Q: What does r2SCAN+D3(BJ) give for a neutral S vacancy (6-fold site) in Zr5P2S4 (R-3m) (33-atom cell)?
A: The average DOS within approximately ±0.4 eV of the Fermi level is 0.435 states/eV per atom.

Task: estimate the DD-PBE0 result for W substituting for In in CuInTe2 (I-42d) (25% W) (remark: doubtful: the moment doesn't fit the electron count, so bands are partly filled on this k-mesh).
Answer: computed energy separation between the highest filled and lowest empty states 0.000 eV, total spin magnetic moment of the cell 1.25 Bohr magnetons and maximum local spin moment 0.906 Bohr magnetons

Task: estimate the PBEsol result for Au<sub>6</sub>Cu<sub>3</sub>Ga<sub>2</sub> (P-1, #2) (remark: without LO-TO splitting).
Answer: highest phonon wavenumber at q = 0 (without LO–TO splitting) 196 cm^-1

Q: What does BEEF-vdW give for ZrCoSi (Cmcm, #63)?
A: The computed energy band gap is 0.00 eV.

Q: What does r²SCAN give for the (100) surface of Cs<sub>3</sub>H<sub>2</sub>F (I4/mmm, #139) (8.7 Å film)?
A: The E<sub>surf</sub> is 0.23 J/m2.

Q: What does PET-MAD-S 1.6 (machine-learned potential) give for a neutral Pb-on-Bi antisite in PbBi<sub>2</sub>Po<sub>4</sub> (R-3m, #166) (28-atom cell, from the pure elements) (remark: doubtful: it includes the strain energy of another functional's geometry)?
A: The formation energy is -0.18 eV.

Task: estimate the LDA result for the (110) surface of Mg2NiAg (Fm-3m) (11.1 Å film).
Answer: average DOS within approximately ±0.2 eV of the Fermi level 0.445 states/eV per atom

Q: What does r²SCAN give for RbScTe<sub>2</sub> (P6<sub>3</sub>/mmc, #194)?
A: The computed largest energy gap near the Fermi level is 1.211 eV and the computed energy separation between the highest filled and lowest empty states is 1.211 eV.

Task: estimate the v2-sregTM result for the (001) surface of PdAsS (P213) (11.8 Å film).
Answer: conduction band minimum below the vacuum level 5.04 eV

Q: What does r²SCAN give for Sc<sub>4</sub>TeSe (P2<sub>1</sub>/m, #11)?
A: The average DOS within approximately ±0.4 eV of the Fermi level is 0.954 states/eV per atom.

Q: What does r²SCAN give for the (100) surface of BaRuP (P4/nmm) (8.1 Å film)?
A: The average DOS within approximately ±0.2 eV of the Fermi level is 0.706 states/eV per atom.

Task: estimate the r2SCAN-L result for RuNi<sub>4</sub>Ga<sub>5</sub> (P4/mmm, #123) (remark: doubtful: it includes the strain energy of another functional's geometry).
Answer: formation enthalpy -0.33 eV per atom

Task: estimate the optB86b-vdW result for As substituting for Ge (next to 2 Ge and 2 Si) in Sn<sub>2</sub>Ge<sub>3</sub>Si<sub>7</sub> (Cm, #8) (1 in 9) (remark: doubtful: it includes the strain energy of another functional's geometry).
Answer: substitution energy E<sub>sub</sub> 0.46 eV

Task: estimate the r²SCAN result for the (100) surface of Fe<sub>4</sub>Pt<sub>2</sub>Pd<sub>3</sub> (C2/m, #12) (16.0 Å film).
Answer: average DOS within approximately ±0.2 eV of the Fermi level 0.654 states/eV per atom and maximum local spin moment 3.407 Bohr magnetons

Task: estimate the HSE06+D3(BJ) result for Cd substituting for Ag in AgNCO (P2<sub>1</sub>/m, #11) (1 in 8) (remark: doubtful: it includes the strain energy of another functional's geometry).
Answer: substitution energy E<sub>sub</sub> 0.75 eV

Q: What does PBEsol give for the neutral Sn self-interstitial in Ag<sub>2</sub>SnTe<sub>3</sub> (Cc, #9) (36-atom cell)?
A: The maximum displacement of a host atom from its unrelaxed position is 2.108 angstrom.

Task: estimate the r²SCAN result for Nb2Mo2AlC3 (P63/mmc).
Answer: formation enthalpy -0.46 eV per atom

Task: estimate the r²SCAN result for neutral O in an interstitial position in Ca<sub>6</sub>Pt<sub>5</sub>Au (Immm, #71) (24-atom cell).
Answer: average DOS within approximately ±0.4 eV of the Fermi level 0.227 states/eV per atom

Task: estimate the PBEsol result for Sb substituting for Ti in pseudobrookite-type Al<sub>2</sub>TiO<sub>5</sub> (1 in 6).
Answer: total spin magnetic moment of the cell 1 Bohr magnetons and maximum local spin moment 0.153 Bohr magnetons

Task: estimate the PBEsol result for Co substituting for Ca in Ca2Ta2O7 (Fd-3m) (1 in 8).
Answer: total spin magnetic moment of the cell 3 Bohr magnetons and maximum local spin moment 2.341 Bohr magnetons

Q: What does HISS give for the (010) surface of Pb<sub>3</sub>CdSnTe<sub>5</sub> (Cm, #8) (4.5 Å film)?
A: The computed energy band gap is 1.90 eV.

Task: estimate the rVV10 result for Cr substituting for Mo (site 2 of 3) in TiMo<sub>3</sub>S<sub>2</sub>Se<sub>6</sub> (P3m1, #156) (1 in 12).
Answer: average DOS within approximately ±0.4 eV of the Fermi level 0.177 states/eV per atom

Task: estimate the PBEsol result for a neutral Co interstitial in La6CoZn2 (P-62m) (27-atom cell, from the pure elements).
Answer: formation energy 0.16 eV

Task: estimate the HSE06 result for Fe substituting for Cr in Ba3Cr2O8 (R-3m) (1 in 4).
Answer: average DOS within approximately ±0.4 eV of the Fermi level 0.004 states/eV per atom, total spin magnetic moment of the cell 6 Bohr magnetons and maximum local spin moment 3.096 Bohr magnetons